Simulation summary

rev-vdW-DF2 predicts that CN* → C* + N* on Al/Sc-terminated Al3Sc(111) has a transition-state C–N bond length for the bond being broken of 1.79 angstrom, a magnitude of the imaginary frequency at the transition state in the rigid-slab approximation of 245 cm⁻¹, a net charge on the adsorbate at the saddle point (Bader partitioning) of -3.88 e and an E_ZPE(TS) − E_ZPE(IS) of -0.05 eV. rev-vdW-DF2 gives the reaction CH2NH2* → CH2* + NH2* on Ru/Si-terminated CsCl-type RuSi(110) (remark: the barrier may be too low, as DFT didn't follow the whole path) a transition-state C–N bond length for the bond being broken of 2.56 angstrom, a magnitude of the imaginary frequency at the transition state in the rigid-slab approximation of 89 cm⁻¹, a net charge on the adsorbate at the saddle point (Bader partitioning) of -0.80 e and an E_ZPE(TS) − E_ZPE(IS) of -0.16 eV. rev-vdW-DF2 predicts that the loss of one N atom from adsorbed CH2N to the Ru(10-15) surface, leaving CH2* and N* has a transition-state C–N bond length for the bond being broken of 2.09 angstrom, a magnitude of the imaginary frequency at the transition state in the rigid-slab approximation of 374 cm⁻¹, a net charge on the adsorbate at the saddle point (Bader partitioning) of -1.07 e and an E_ZPE(TS) − E_ZPE(IS) of -0.09 eV. rev-vdW-DF2 predicts that the dissociation step *CHNH → *CH + *NH on the (110) facet of CoSi2 terminated by both Co and Si has a transition-state C–N bond length for the bond being broken of 2.05 angstrom, a magnitude of the imaginary frequency at the transition state in the rigid-slab approximation of 353 cm⁻¹, a net charge on the adsorbate at the saddle point (Bader partitioning) of -2.00 e and an E_ZPE(TS) − E_ZPE(IS) of -0.09 eV.